Calculated properties

Formula & Case & Theory & Remark & Coating-induced work function change [eV] \\
\hline
bare Cu(111) substrate & ordered monolayer of the phosphonic acid C11H23O3P (R-PO(OH)2 → RPO3H* + ½ H2, R = undec-10-enyl), molecules packed at 3.64 per nm², 1 to a cell & rev-vdW-DF2 & this kind of calculation missed its lab check; such changes were mostly too negative & -0.72 \\